Compound & Space group & System & Theory & Peak relaxation-time-normalized power factor at 300 K [×10¹⁰ W/(m K² s)] & Peak relaxation-time-normalized power factor at 600 K [×10¹⁰ W/(m K² s)] & Peak relaxation-time-normalized power factor at 900 K [×10¹⁰ W/(m K² s)] \\
\hline
CaIn$_{2}$F$_{8}$ (calcium indium fluoride) & C2/m, No. 12 & CB electrons & HSE06 + SOC & 3.2 & 8.8 & 16 \\
Li5NbO5 & C2/c & electrons & HSE06 + SOC & 3.4 & 8.6 & 14 \\
CaBiO$_{3}$ (calcium bismuth oxide) & R3, No. 146 & CB electrons & r2SCAN + SOC & 14 & 13 & 10 \\
LiCaN (lithium calcium nitride) & Pnma, No. 62 & p-type conduction & r2SCAN + SOC & 17 & 33 & 35 \\